{"compound": "La4Pd3Si", "space_group": "Pmm2, #25", "method": "DFT-r2SCAN", "electrons per atom (filled shells, Si 3p)": 2.9, "band centre from the Fermi level (filled shells, Si 3p) [eV]": -1.92}
{"compound": "Sc3Te4", "space_group": "R3m", "method": "r²SCAN+rVV10", "electrons per atom (filled shells, Sc 3d)": 1.8, "band centre from the Fermi level (filled shells, Sc 3d) [eV]": -2.95, "electrons per atom (filled shells, Te 5s)": 1.8, "band centre from the Fermi level (filled shells, Te 5s) [eV]": -11.85, "electrons per atom (filled shells, Te 5p)": 4.6, "band centre from the Fermi level (filled shells, Te 5p) [eV]": -3.47}
{"compound": "Mg4InSn", "space_group": "P4/mmm, #123", "method": "DFT-r2SCAN", "electrons per atom (filled shells, Sn 5p)": 4.5, "band centre from the Fermi level (filled shells, Sn 5p) [eV]": -2.22}
{"compound": "BaEuCu2S2F2", "space_group": "P4mm, #99", "method": "DFT-r2SCAN", "electrons per atom (filled shells, Cu 3d)": 9.8, "band centre from the valence band top (filled shells, Cu 3d) [eV]": -3.50, "electrons per atom (filled shells, S 3p)": 5.0, "band centre from the valence band top (filled shells, S 3p) [eV]": -5.24, "electrons per atom (filled shells, F 2p)": 5.6, "band centre from the valence band top (filled shells, F 2p) [eV]": -7.29}